Task: estimate the DFT (r2SCAN) result for V2NiPd5 (I4/mmm) (remark: doubtful).
Answer: atomic volume 14.1 Å3/atom

Q: What does MVS give for FeCu3Si6N6 (P-31m)?
A: The computed VBM–CBM gap is 0.00 eV.

Q: What does hybrid DFT (HSE06) give for ZnTiGa2 (P4/mmm) (remark: without LO-TO splitting)?
A: The highest Γ-point phonon frequency is 273 cm⁻¹.

Q: What does DFT (r2SCAN) give for ZnPtAs (F-43m)?
A: The atomic volume is 17.6 Å3/atom.